compound & space group & system & theory & result \\
\hline
trigonal Ti$_{4}$S$_{2}$Se$_{3}$Te$_{3}$ & P3m1, no. 156 & - & PBE+D3(BJ) & atomic volume 21.6 Å3/atom \\
lautite (CuAsS) & - & -0.5% biaxial strain in the (010) plane & PBE & average DOS within approximately ±0.4 eV of the Fermi level 0.112 states/eV per atom; E(ε) − E(0) 0.442 meV atom⁻¹; avg. in-plane stress (+ = tension) -0.596 GPa \\
rhombohedral Zn$_{3}$Mg$_{4}$O$_{7}$ & R3m, no. 160 & at 4 GPa & PBEsol+D3 & effective mass of electrons 0.31 m_e \\
trigonal BAl$_{5}$N$_{5}$P & P3m1, no. 156 & +0.8% uniaxial strain along [0001] & LDA & hole effective mass m$_{h}$* harmonically averaged over directions 0.397 m_e; E(ε) − E(0) 0.650 meV atom⁻¹; axial stress under uniaxial loading (tensile positive) 2.827 GPa \\